1. HfVO4 in Pmc21: DFT (PBEsol) net magnetic moment 0.17 μB/atom
2. moncheite (PtTe₂): vdW-DF-cx (remark: without LO-TO splitting) highest zone-center phonon frequency 167 cm-1